monoclinic HfO2 [P21/c], S on O's site, on the O site with 3 Hf neighbours at a mean 2.08 Å, net spin 0 μB at charge +2 and 1 μB at charge +1 / DFT (r2SCAN) (remark: it has rearranged away from the named sites; one charge is never the lowest (negative U); such barriers missed their lab check, and real ones can be far lower) / Eb (Marcus), electron capture, q = +2 0.10 eV
the reaction CH3NH* → CH2NH* + H* on Al/Ir-terminated IrAl(110) / RPBE//rev-vdW-DF2 (remark: not checked against measurements) / energy change of the surface reaction, each species adsorbed on its own -0.08 eV
O⁺ fragment ion production via e⁻ + ReOF5 → ReF5 + O⁺ + 2e⁻ in the gas phase / B2GP-PLYP-D3(BJ)//ωB97X-D3(BJ) (remark: not checked against measurements) / thermodynamic threshold (T = 0 K) 18.99 eV
cyclo-CH(O)CH2CHCHCHCH adsorbed on Ru(10-15) / rev-vdW-DF2 / shortest O-Ru distance (adsorbate O, surface Ru) 2.08 Å / shortest C-Ru distance (adsorbate C, surface Ru) 2.16 Å / O–C bond length in the adsorbate 1.49 Å / maximum C–C bond distance in the adsorbate 1.52 Å
pair of neutral Y and Cs atoms in vacuum, lowest-energy state found, with respect to the isolated atoms / scalar-relativistic r2SCAN (remark: not checked against measurements) / potential energy of interaction with the atoms 1.4 Å apart 67.53 eV / potential energy of interaction with the atoms 1.5 Å apart 47.78 eV / potential energy of interaction with the atoms 1.6 Å apart 34.05 eV / potential energy of interaction with the atoms 1.8 Å apart 17.41 eV / potential energy of interaction with the atoms 2 Å apart 8.761 eV / potential energy of interaction with the atoms 2.2 Å apart 4.234 eV
a-In–Ga–Zn–O with cation ratio In:Ga:Zn = 5:1:6, O atom (bonded to 1 In and 3 Zn at 1.97 to 2.11 Å), undefected host, quenched structure no. 1 / HSE06 on r2SCAN geometries (remark: such values missed their lab check; a learned potential made the glass) / ¹⁷O quadrupole coupling constant (C_Q) 2.26 MHz
the gas-phase dissociative ionization e⁻ + InCl2(OMe) → InCl(OMe) + Cl⁺ + 2 e⁻ / ωB97M-V//ωB97X-D3(BJ) (remark: not checked against measurements) / thermodynamic threshold (T = 0 K) 16.72 eV
reaction Al(CH3CH(CH2)CH3)3* → Al(CH3CH(CH2)CH3)2* + CH3CH(CH2)CH3* on Al-terminated Al3Ta(110) / harmonic transition-state theory on RPBE//rev-vdW-DF2 / log10 of the site-normalized backward rate constant in s⁻¹ at unit coverages, 300 °C 7.3 / base-10 logarithm of the reactive sticking coefficient at 300 °C -11.7
Cu2O(100) with 5.6 bridging OH per nm² (a model of copper's native oxide), carrying the product of O-H* + RuO4 → O-RuO3(OH)*, reaction RuO3(OH)* + H2 → RuHO3* + H2O, 1.43 nm² cell / HSE06-D3(BJ)//r2SCAN+rVV10 (remark: not checked against measurements; its electronic state is in doubt; the precursor's own reaction is doubtful) / reaction energy before product desorption, relative to the separated reactants -0.59 eV / energy of desorption of the volatile product 0.59 eV
AlCl3(ads) → AlCl2(ads) + Cl(ads) on the Rh(111) surface / optB88-vdW//rev-vdW-DF2 (remark: this method puts whole depositions too far uphill) / energy change of the surface reaction, each species adsorbed on its own -0.17 eV
α-cristobalite SiO2(101) surface with a single-silanol density of 4.9 nm⁻², reaction O-Mo(NMe2)3* + H2O → O-Mo(NMe2)2(OH)* + HNMe2 (co-reactant's ligand exchange; following O-H* + Mo(NMe2)4 → O-Mo(NMe2)3* + HNMe2; the grafted Mo is bonded to one O of the surface), 1.63 nm² simulation cell / RPBE//r2SCAN+rVV10 (remark: r2SCAN+rVV10 missed its lab check on barriers; a lower path may exist; a structure isn't fully relaxed) / reverse barrier from the adsorbed products 0.41 eV / overall barrier height, largest energy difference between any state and a later, higher one, counting desorption 0.55 eV
a shorted capacitor of wurtzite Al0.67Sc0.33N (0001) between Ti-ended TiN(111) electrodes, 8 cation planes thick, ordered alloy with zigzag chains of the rarer cation, rock-salt TiN strained to fit the film, abrupt single-domain model, with 2/3 N added for each outermost cation at its top interface, polarized away from the top interface / LDA on r2SCAN+rVV10 geometries (remark: the same calculation in HSE06 missed its lab check; the electrode is strained by up to 5.6%; an electrode reconstructed) / EC − EF at the interface that the polarisation points away from 1.60 eV / n-type SBH (polarization into the interface) 1.35 eV / depth of the valence-band maximum below the electrode Fermi level (P away from the interface) 1.22 eV / depth of the valence-band maximum below the electrode Fermi level (P toward the interface) 1.47 eV
aluminum oxide [R-3c, #167], corundum lattice, sheared along [0-111] on the (01-12) plane, remaining stresses kept at zero / DFT (r2SCAN) (remark: not checked against measurements) / engineering shear strain γm corresponding to the stress maximum 18.4 %
wurtzite InN [P63mc], interstitial Ti, with the pure elements as reservoirs / rev-vdW-DF2 with HSE06 band edges (remark: an unsure finite-size correction; a lower state may be missing; not checked against measurements) / defect formation enthalpy with the Fermi energy at midgap -2.17 eV / favored charge state for the Fermi level at the gap center 4 e
β-gallium(III) oxide [C2/m, #12], O self-interstitial, charge state 0, 3-fold coordinated O site, C1 symmetry / DFT (r2SCAN) / bond length r(O–O) in the defect center 1.445 Å / net integrated spin magnetization 0 μ_B
2H-MoTe2 [P63/mmc], In on Mo's site / r2SCAN+rVV10 with HSE06 band edges (remark: not converged with the cell's size; a charge may not be stable; this method missed its lab check) / (+/0) CTL above the VBM 0.35 eV / (+/0) CTL below the CBM 0.84 eV
sinoite (disilicon dinitride oxide), Sb at the Si position, most stable geometry for each charge state / DD-r2SCAN (remark: the supercell may bias an open shell's anisotropy; not checked against measurements) / minimum principal component of the elastic dipole tensor for q = 0 (positive = expansive) 2.5 eV / second-largest principal component of the elastic dipole tensor for charge state 0 (positive if the defect expands the lattice) 9.0 eV / largest principal value of the elastic dipole tensor in charge state 0 (positive for lattice expansion) 19.6 eV
surface reaction SiBr3I(a) → SiBr2I(a) + Br(a) on the Si termination of TiSi(210) (unit cell axes b < c < a) / RPBE//rev-vdW-DF2 (remark: not checked against measurements) / energy change of the surface reaction, each species adsorbed on its own -1.51 eV
added Rh atom in a-W50Si20N30, starting positions at the largest voids, after relaxation, mean over sites / RPBE on r2SCAN geometries (remark: the same calculation in r2SCAN missed its lab check; a learned potential made the glass; single hops understate the barrier to diffusion) / minimum migration energy for one hop 1.26 eV / insertion energy at the transition state of the easiest hop, with respect to bulk Rh 1.46 eV
gas-phase dissociation thd → (CH3)3CC(O)CHCO + tBu, parent molecule: the neutral radical of the 2,2,6,6-tetramethyl-3,5-heptanedionato ligand / ωB97M-V//ωB97X-D3(BJ) (remark: not checked against measurements) / bond dissociation energy at 0 K 0.87 eV
*CH3CNCH3 → *CH3NCCH2 + *H on the Al/Sc-terminated Al3Sc(111) facet / harmonic transition-state theory on r2SCAN+rVV10//rev-vdW-DF2 (remark: the same calculation in rev-vdW-DF2 missed its lab check on barriers) / log10(k1/s⁻¹), forward step, T = 200 °C 4.6 / log10(k1/s⁻¹), forward step, T = 300 °C 6.0 / log10(k1/s⁻¹), forward step, T = 400 °C 7.0 / log10 of the site-normalized backward rate constant in s⁻¹ at unit coverages, 300 °C 5.4
ZnCl2(AsH3)(g) dissociating to ZnCl2(g) and AsH3(g) / CCSD(T)//ωB97X-D3(BJ) (remark: not checked against measurements) / bond dissociation energy at 0 K 0.28 eV
pair of neutral Ba and Pt atoms in vacuum, for the lowest-energy unrestricted determinant found / scalar-relativistic Hartree-Fock (remark: unlike r2SCAN's) / N↑ − N↓ at 0.7 Å separation 4 / N↑ − N↓ at 0.9 Å separation 2
CH3C(N)NC(CH2)CH2* -> CH2C(CH2)NC(CH2)N* + H* on δ-Ni2Si(100) with Ni termination, in the b < a < c setting / optB88-vdW//rev-vdW-DF2 (remark: the same calculation in rev-vdW-DF2 missed its lab check) / activation barrier relative to the adsorbed reactant 1.21 eV
MgO [Fm-3m], Co on Mg's site / DD-RSH-CAM (remark: this method missed its lab check on levels) / full width at half maximum of the emission band at room temperature for electron capture at charge +1 0.86 eV
c-silicon, Al-Zn pair (Al_{Si}–Zn_{Si}), charge 0, spin 1/2, about Cs symmetry, nucleus: Si with 4 Si at 2.35 to 2.36 Å, 3.8 Å from the atom with the most spin, mean of 2 alike / hybrid DFT (HSE06) (remark: the cell is far too small for this state; the isotropic part lacks core polarization) / ²⁹Si principal hyperfine coupling constant (smallest in magnitude) -1.24 MHz / middle principal silicon-29 HFC value by magnitude -1.61 MHz / ²⁹Si A-tensor eigenvalue of greatest magnitude -12.8 MHz
Nb(110) with 4.9 Cl per nm² on its terrace, etch step *NbCl2 + *Cl → NbCl3(g) (the Nb is an adatom, and takes Cl from the terrace), 1.23 nm² cell / r2SCAN+rVV10 (remark: not checked against measurements; the open-shell product is less sure) / ΔE_rxn (to separated products) 5.29 eV / E_des(product) 5.14 eV
In-substituted AlN in the layered hexagonal phase, kept flat, with In at 16.7% cation-site occupancy, epitaxially strained to the (0001) plane of the wurtzite phase at +2% biaxial strain, single Al40In8N48 SQS / HSE06 on r2SCAN+rVV10 geometries (remark: not checked against measurements) / ΔE relative to the wurtzite film 365.2 meV per formula unit
aqueous half-reaction [Co(OH)4(H2O)2]⁻ + H⁺ + e⁻ ⇌ [Co(OH)3(H2O)]⁻ + 2 H2O / ωB97M-V/SMD//B3LYP-D4 with no outer waters (remark: this method missed its lab check; the method's mean absolute error on like measurements is 0.49 V) / standard reduction potential on the SHE scale 1.71 V
reaction ZrClBr(g) + e⁻ → ZrCl⁺(g) + Br⁻(g) + e⁻ / B2GP-PLYP-D3(BJ)//ωB97X-D3(BJ) (remark: not checked against measurements) / thermodynamic threshold (T = 0 K) 8.05 eV
NiAs-type nickel antimonide / hybrid DFT (HSE06) (remark: not checked against measurements) / ρ₀λ product along a (constant mean free path approximation) 10.3 ×10⁻¹⁶ Ω m² / ρ₀λ product along c (constant mean free path approximation) 11.0 ×10⁻¹⁶ Ω m² / orientation-averaged ρ₀λ figure of merit in the constant-mean-free-path approximation 10.5 ×10⁻¹⁶ Ω m²
cod adlayer on Ir(111), 1.03 nm² cell, cod: 1,5-cyclooctadiene / optB88-vdW//rev-vdW-DF2 (remark: not checked against measurements; at best metastable in rev-vdW-DF2; a forced packing, past saturation) / average adsorption energy per adsorbate at a coverage of 4.8 nm⁻² (negative if bound) 0.72 eV